Simulation summary

Calculations on a neutral carbon vacancy defect in C3GeSi4 (P-43m) (32-atom cell) with PBEsol yield a N(E) within ~0.4 eV of EF of 0.054 states/eV per atom.
Calculations on a neutral calcium vacancy defect in Au5Ca (F-43m) (24-atom cell) with PBEsol yield a N(E) within ~0.4 eV of EF of 0.231 states/eV per atom.
With SCAN, we obtain for a silver substitutional on magnesium (16-fold site) in Al12Mg16Sc (I-43m) (1 in 16) a N(E) within ~0.4 eV of EF of 0.360 states/eV per atom.
With LDA, we obtain for a platinum substitutional on iridium in CoIr2PdSi8 (Cmmm) (1 in 4) a N(E) within ~0.4 eV of EF of 0.234 states/eV per atom.
Calculations on neutral carbon in an interstitial position in La3SbSi3 (P-6m2) (28-atom cell) with PBE yield a N(E) within ~0.4 eV of EF of 0.469 states/eV per atom.
Calculations on Al5CoW2 (P4/mmm) with LDA yield a N(E) within ~0.4 eV of EF of 0.529 states/eV per atom, a spin polarization near EF of -36.09 % and a maximum local spin moment of 1.152 μ_B.
With PBEsol, we obtain for an antimony substitutional on silicon in ISi2Y3 (P-3m1) (1 in 8) a N(E) within ~0.4 eV of EF of 0.284 states/eV per atom.
With SCAN, we obtain for C2GeSn3 (P3m1) a N(E) within ~0.4 eV of EF of 0.181 states/eV per atom.
With PBEsol, we obtain for Ca substituting for Y in L12 YAl3 (Pm-3m) (12.5% Ca) a N(E) within ~0.4 eV of EF of 0.315 states/eV per atom.
With r2SCAN, we obtain for a carbon substitutional on silicon (next to 2 Ni, 4 Pd and 4 Si) in NiPdSi2 (Pmm2) (25% C) a N(E) within ~0.4 eV of EF of 0.307 states/eV per atom.
Calculations on a sheet of Mo4Se4Te3S with PBE yield a N(E) within ~0.4 eV of EF of 0.287 states/eV per atom and an alloy formation energy referenced to the corresponding MoSeTe and MoSeS sheets of 15.32 meV per atom.
Calculations on A15 triniobium aluminide with WC yield a N(E) within ~0.4 eV of EF of 1.311 states/eV per atom.